First-principles data

rock-salt ScP (Fm-3m) was studied in PBEsol, where its Voigt-Reuss-Hill Poisson ratio ν_VRH equals 0.236, its longitudinal sound velocity vl (polycrystalline) equals 7.440 km s⁻¹, its polycrystalline shear wave velocity equals 4.373 km s⁻¹ and its elastic-constant Debye temperature TD equals 550.0 K.